Computed values

cubic magnesium oxide (MgO) (space group Fm-3m), Ni_Mg center, neutral, 2 unpaired electrons
functional: PBEsol (partly with r2SCAN force constants) + T-matrix
remark: not checked against measurements; leaves out scattering by the defect's spin or reorientation
lowest frequency of resonant phonon scattering, identified from phase shifts, sharp or broad: 6.3 THz

cubic diamond (C), B_i center, charge -1
functional: PBEsol (partly with r2SCAN force constants) + T-matrix
remark: not checked against measurements; from a small supercell, whose images affect the defect strongly
lowest frequency of resonant phonon scattering, identified from phase shifts, sharp or broad: 11 THz

4H-SiC (space group P6_3mc), Au_Si center, 4H polytype, hexagonal (h) Si site, neutral, 3 unpaired electrons
functional: r2SCAN + T-matrix
remark: not checked against measurements; leaves out scattering by the defect's spin or reorientation
lowest frequency of resonant phonon scattering, identified from phase shifts, sharp or broad: 2.9 THz

c-BN, P_i center, charge +1
functional: HSE06 (partly with r2SCAN force constants) + T-matrix
remark: not checked against measurements; the defect's scattering is probably a little low; a charged defect's resonance can depend on the cell's size
lowest frequency of resonant phonon scattering, identified from phase shifts, sharp or broad: 6.1 THz

alpha-Al2O3, Zr_Al center, charge +1
functional: PBEsol (partly with r2SCAN force constants) + T-matrix
remark: not checked against measurements; the defect's scattering is probably a little low; a charged defect's resonance can depend on the cell's size
lowest frequency of resonant phonon scattering, identified from phase shifts, sharp or broad: 4.0 THz

rhombohedral zinc indium gallium oxide (ZnInGaO4) (space group R3m), Sb_Ga center, ordered model, neutral
functional: HSE06 (partly with r2SCAN force constants) + T-matrix
remark: not checked against measurements; the real, disordered material conducts heat much less well
lowest frequency of resonant phonon scattering, identified from phase shifts, sharp or broad: 1.5 THz

cubic BP, F_P center, charge -1, 1 unpaired electron, F relaxed off the site
functional: PBEsol (partly with r2SCAN force constants) + T-matrix
remark: not checked against measurements; leaves out scattering by the defect's spin or reorientation; from a small supercell, whose images affect the defect strongly
lowest frequency of resonant phonon scattering, identified from phase shifts, sharp or broad: 4.3 THz

wurtzite AlN (space group P6_3mc), Pt_i center, neutral
functional: HSE06 (partly with r2SCAN force constants) + T-matrix
remark: not checked against measurements
lowest frequency of resonant phonon scattering, identified from phase shifts, sharp or broad: 1.5 THz

α-GaN, Au_Ga center, charge +1, 3 unpaired electrons
functional: PBEsol (partly with r2SCAN force constants) + T-matrix
remark: not checked against measurements; the defect's scattering is probably a little low; a charged defect's resonance can depend on the cell's size; leaves out scattering by the defect's spin or reorientation; from a small supercell, whose images affect the defect strongly
lowest frequency of resonant phonon scattering, identified from phase shifts, sharp or broad: 2.0 THz

rutile O$_{2}$Sn, Er incorporated on the Sn sublattice, net charge -1 e
functional: PBEsol (partly with r2SCAN force constants) + T-matrix
remark: not checked against measurements; the defect's scattering is probably a little low; a charged defect's resonance can depend on the cell's size
lowest frequency of resonant phonon scattering, identified from phase shifts, sharp or broad: 1.9 THz

zinc-blende GaP (space group F-43m), O_P center, charge -1
functional: HSE06 (partly with r2SCAN force constants) + T-matrix
remark: not checked against measurements; the defect's scattering is probably a little low; a charged defect's resonance can depend on the cell's size; from a small supercell, whose images affect the defect strongly
lowest frequency of resonant phonon scattering, identified from phase shifts, sharp or broad: 2.3 THz

Si-I, W_Si center, neutral, 2 unpaired electrons
functional: PBEsol (partly with r2SCAN force constants) + T-matrix
remark: not checked against measurements; leaves out scattering by the defect's spin or reorientation; from a small supercell, whose images affect the defect strongly
lowest frequency of resonant phonon scattering, identified from phase shifts, sharp or broad: 1.9 THz

zinc-blende AlP, Sn_P center, charge +1, 2 unpaired electrons
functional: r2SCAN + T-matrix
remark: not checked against measurements; the defect's scattering is probably a little low; a charged defect's resonance can depend on the cell's size; leaves out scattering by the defect's spin or reorientation; rough, as its electronic state depends on the k-points
lowest frequency of resonant phonon scattering, identified from phase shifts, sharp or broad: 1.7 THz

beta-Ga2O3 (space group C2/m), Se on O's site, threefold (two octahedral Ga neighbors) O site, neutral
functional: PBEsol (partly with r2SCAN force constants) + T-matrix
remark: not checked against measurements
lowest frequency of resonant phonon scattering, identified from phase shifts, sharp or broad: 3.2 THz

zinc-blende GaAs, Au_Ga center, charge -2
functional: PBEsol (partly with r2SCAN force constants) + T-matrix
remark: not checked against measurements; the defect's scattering is probably a little low; a charged defect's resonance can depend on the cell's size; from a small supercell, whose images affect the defect strongly
lowest frequency of resonant phonon scattering, identified from phase shifts, sharp or broad: 1.2 THz

cubic In2O3, W_In center, C2-symmetric In site, charge +3
functional: r2SCAN + T-matrix
remark: not checked against measurements; the defect's scattering is probably a little low; a charged defect's resonance can depend on the cell's size
lowest frequency of resonant phonon scattering, identified from phase shifts, sharp or broad: 2.9 THz

m-HfO2, F_O center, threefold O site, charge +1
functional: r2SCAN + T-matrix
remark: not checked against measurements; the defect's scattering is probably a little low; a charged defect's resonance can depend on the cell's size; the host's anharmonic force constants fit less well than usual
lowest frequency of resonant phonon scattering, identified from phase shifts, sharp or broad: 6.7 THz

β-Si3N4, S_N center, 2c (on the threefold axis) N site, charge +1
functional: PBEsol (partly with r2SCAN force constants) + T-matrix
remark: not checked against measurements; the defect's scattering is probably a little low; a charged defect's resonance can depend on the cell's size; this method makes the pure crystal's conductivity far too high
lowest frequency of resonant phonon scattering, identified from phase shifts, sharp or broad: 4.9 THz

zinc-blende GeSi, Cu_i center, ordered model, charge +1
functional: PBEsol (partly with r2SCAN force constants) + T-matrix
remark: not checked against measurements; the real, disordered material conducts heat much less well
lowest frequency of resonant phonon scattering, identified from phase shifts, sharp or broad: 1.6 THz

zinc-blende AlAs (space group F-43m), F on As's site, neutral, F relaxed off the site, like an interstitial beside a vacancy
functional: PBEsol (partly with r2SCAN force constants) + T-matrix
remark: not checked against measurements
lowest frequency of resonant phonon scattering, identified from phase shifts, sharp or broad: 4.2 THz

ZnTe (space group F-43m), Si on Zn's site, neutral, Si relaxed off the site, like an interstitial beside a vacancy
functional: PBEsol (partly with r2SCAN force constants) + T-matrix
remark: not checked against measurements
lowest frequency of resonant phonon scattering, identified from phase shifts, sharp or broad: 2.3 THz

wurtzite InN (space group P6_3mc), Fe_i center, charge +2, 4 unpaired electrons
functional: HSE06 (partly with r2SCAN force constants) + T-matrix
remark: not checked against measurements; the defect's scattering is probably a little low; a charged defect's resonance can depend on the cell's size; leaves out scattering by the defect's spin or reorientation
lowest frequency of resonant phonon scattering, identified from phase shifts, sharp or broad: 2.5 THz

diamond-cubic Ge (space group Fd-3m), interstitial Pt, neutral
functional: r2SCAN + T-matrix
remark: not checked against measurements
lowest frequency of resonant phonon scattering, identified from phase shifts, sharp or broad: 1.2 THz

zinc-blende InAs, Li_In center, charge -2
functional: PBEsol (partly with r2SCAN force constants) + T-matrix
remark: not checked against measurements; the defect's scattering is probably a little low; a charged defect's resonance can depend on the cell's size; the change in the bonds probably reaches beyond the atoms calculated; the host's gap nearly or wholly closes in this functional
lowest frequency of resonant phonon scattering, identified from phase shifts, sharp or broad: 2.2 THz